Within rev-vdW-DF2, Sb4AsSe7 (P-3m1, trigonal) is found to have a density of 5.86 g/cm³, an energy above competing phases of 44 meV/atom and a states at Fermi level of 0.32 per eV per atom. Within phonons at Γ and the response to a field (r²SCAN), Ca3SnTe4 (R-3m) (temperature: 600, bands: hse06, carriers: holes, doping: 19) is found to have a static permittivity, as AMSET was given it of 25.4 and a polar phonon's effective energy of 19 meV. a (110)-oriented BaZn2O3 surface (Pna2_1, orthorhombic) was studied in DFT-r2SCAN, where its surface energy equals 0.72 J/m². Within r²SCAN+rVV10, a (100)-oriented MgZnS2 surface (P-4m2, tetragonal) is found to have a surface energy of 0.72 J/m². TaVO4 (I4_1md, tetragonal) (start: r²SCAN) was studied in spin-polarised G₀W₀@r²SCAN, where its margin from the conduction edge up to the lowest empty d level by G0W0 from r2SCAN equals 0.00 eV. Within DFT-r2SCAN, TiCu5 (P-62m, hexagonal) is found to have a net moment of 0.00 μB per atom. Pb2OSe (P2_1/m, monoclinic) was studied in DD-r²SCANH with spin-orbit coupling, where its calculated band gap equals 2.01 eV. Measurements on Mn3O4 (I41/amd) find a refractive index of 2.46 and a size of the birefringence of 0.31 (hausmannite, at 589 nm). tetragonal spinel manganese(II,III) oxide (gap: HSE06, wavelength: 193, thickness: 500) was studied in r²SCAN+U with independent particles and HSE06's gap, at long wavelengths, where its long-wave refractive index by independent particles equals 2.16 and its long-wave birefringence by independent particles equals 0.324. Within linear response in r²SCAN, Zr8O3N2 (C2/m) is found to have an electron-phonon coupling λ in r2SCAN of 0.33. TaPd9Sn2 (P4/mmm) was studied in DFT-r2SCAN, where its bulk modulus equals 177 GPa. Within r²SCAN+rVV10, RbZnCl3 (Cmc2_1, orthorhombic) is found to have a shear modulus of 7 GPa and a Young's modulus of 17 GPa. Within a fit to the RPA's screening (on r²SCAN's bands), perovskite lanthanum lutetium oxide is found to have an inverse range of the screening of 1.44 Å⁻¹. BaSrNb2O6 (P4/mmm) was studied in DFT-r2SCAN, where its energy of formation equals -3.10 eV per atom. SrNi4Sn2 (I4/mcm, tetragonal) was studied in r²SCAN+rVV10, for the best-conducting or the mean polarisation (remark: above a zero of ε1 at 1.91 eV that is too damped to count), where its energy of the lowest plasmon for the best-conducting or the mean polarisation equals 13.62 eV. Mo3Al8 (C2/m) was studied in G₀W₀@HSE06 with spin-orbit coupling, where its inversion energy by G0W0 (negative if inverted) equals 0.26 eV and its margin of the class by G0W0 equals 0.26 eV. As3Se4 (C2/m, monoclinic) was studied in r²SCAN+rVV10, where its volume equals 23.1 Å³ per atom.